First-principles data

MnReS$_{4}$ in #2, -2.25% uniaxial strain parallel to [001] | PBE+D3(BJ) (remark: doubtful) | mean electron effective mass 3.73 m_e